Computed values

Calculations on V_Pb^0 in SnPb3Se4 [Pm-3m, No. 221] (32-atom cell, from the pure elements) with RPBE yield a defect formation enthalpy ΔHf of 2.43 eV.
Calculations on V_Tl^0 in Tl3SbS3 [R3m, No. 160] (28-atom cell, from the pure elements) with r²SCAN yield a defect formation enthalpy ΔHf of 1.80 eV.
Calculations on Mo_S^0 in ordered W0.5Mo0.5S0.5Se1.5 [Pmn21, No. 31] (24-atom cell, from the pure elements) with LDA (remark: doubtful: it includes the strain energy of another functional's geometry) yield a defect formation enthalpy ΔHf of 6.03 eV.
Calculations on Li_i^0 in GaB2As3 [P3m1, No. 156] (24-atom cell, from the pure elements) with optB88-vdW (remark: doubtful: it includes the strain energy of another functional's geometry) yield a defect formation enthalpy ΔHf of 1.16 eV.
With r²SCAN, we obtain for O_i^0 in ordered Zr0.5Ti0.5Si0.75Ge0.25 [P1, No. 1] (32-atom cell, from the pure elements) (remark: doubtful: it includes the strain energy of another functional's geometry) a defect formation enthalpy ΔHf of -1.82 eV.
Calculations on a neutral P vacancy (site 4 of 6) in Al7P6As [Cm] (42-atom cell, from the pure elements) with r2SCAN+rVV10 (remark: doubtful: it includes the strain energy of another functional's geometry) yield a defect formation enthalpy ΔHf of 4.80 eV.
Calculations on Si_i^0 in sinoite (Si2N2O) (40-atom cell, from the pure elements) with r²SCAN yield a defect formation enthalpy ΔHf of 5.95 eV.
Calculations on a neutral Ge-on-Sb antisite (site 1 of 2) in GeSb2Te4 [R3m] (28-atom cell, from the pure elements) with LDA (remark: doubtful: it includes the strain energy of another functional's geometry) yield a defect formation enthalpy ΔHf of 0.09 eV.
With LDA, we obtain for V_Hf^0 in HfTa2C3 [P-3m1, No. 164] (24-atom cell, from the pure elements) (remark: doubtful: it includes the strain energy of another functional's geometry) a defect formation enthalpy ΔHf of 6.96 eV.
Calculations on Ga_P^0 (site 1 of 2) in ordered GaP0.75As0.25 [Amm2, No. 38] (32-atom cell, from the pure elements) with GGA-PBE yield a defect formation enthalpy ΔHf of 2.27 eV.
Calculations on As_Ga^0 (next to 4 As) in Ga2AlPAs2 [P3m1, No. 156] (24-atom cell, from the pure elements) with LDA (remark: doubtful: it includes the strain energy of another functional's geometry) yield a defect formation enthalpy ΔHf of 2.01 eV.
Calculations on Ti_Ru^0 in TiRuO4 [P-421m, No. 113] (24-atom cell, from the pure elements) with r²SCAN yield a defect formation enthalpy ΔHf of -6.39 eV.
With r²SCAN, we obtain for V_Ti^0 (site 2 of 2) in Hf2NbTi3C6 [C2/m, No. 12] (24-atom cell, from the pure elements) (remark: doubtful: it includes the strain energy of another functional's geometry) a defect formation enthalpy ΔHf of 9.03 eV.
With r2SCAN+rVV10, we obtain for a neutral Cs vacancy in Cs2SiF6 [Fm-3m] (36-atom cell, from the pure elements) a defect formation enthalpy ΔHf of 8.14 eV.
Calculations on a neutral Si vacancy (site 1 of 2) in GeSi5N8 [I-4] (28-atom cell, from the pure elements) with PBE+D3(BJ) (remark: doubtful: it includes the strain energy of another functional's geometry) yield a defect formation enthalpy ΔHf of 10.42 eV.
With SevenNet-0 (machine-learned potential), we obtain for B_C^0 (site 1 of 3) in LiBC5 [Amm2, No. 38] (28-atom cell, from the pure elements) a defect formation enthalpy ΔHf of 0.01 eV.
Calculations on Ga_i^0 in ordered GaSe0.75S0.25 [P3m1, No. 156] (32-atom cell, from the pure elements) with PET-MAD-S 1.6+D3(BJ) (machine-learned potential) yield a defect formation enthalpy ΔHf of 1.64 eV.
Calculations on As_Ga^0 in CuPt-ordered In0.5Ga0.5As (28-atom cell, from the pure elements) with r²SCAN (remark: doubtful) yield a defect formation enthalpy ΔHf of 1.85 eV.
With PET-OMAD-S (machine-learned potential), we obtain for Se_S^0 (site 4 of 4) in ordered InTe0.125Se0.125S0.75 [Cm, No. 8] (32-atom cell, from the pure elements) (remark: doubtful: it relaxed to a cell whose proportions differ from the given one's by over 8%) a defect formation enthalpy ΔHf of 0.15 eV.
With r2SCAN+rVV10, we obtain for Sn_Se^0 in Sn2GeSeTe2 [P3m1, No. 156] (24-atom cell, from the pure elements) (remark: doubtful: it includes the strain energy of another functional's geometry) a defect formation enthalpy ΔHf of 1.48 eV.
Calculations on V_Se^0 (site 1 of 2) in ordered In0.25Ga0.75Se0.5S0.5 [P3m1, No. 156] (32-atom cell, from the pure elements) with vdW-DF2 (remark: doubtful: it includes the strain energy of another functional's geometry) yield a defect formation enthalpy ΔHf of 1.75 eV.
With LDA, we obtain for V_Si^0 in willemite-II Si3N4 [I-43d, No. 220] (28-atom cell, N-rich) (remark: doubtful: it includes the strain energy of another functional's geometry) a defect formation enthalpy ΔHf of 8.09 eV.
Calculations on a neutral Ge vacancy in Si2CGe [P-4m2] (32-atom cell, from the pure elements) with GGA-PBEsol (remark: doubtful) yield a defect formation enthalpy ΔHf of -1.84 eV.
With LDA, we obtain for V_Ni^0 in CoNiSi4 [R-3m, No. 166] (24-atom cell, from the pure elements) (remark: doubtful: it includes the strain energy of another functional's geometry) a defect formation enthalpy ΔHf of 3.00 eV.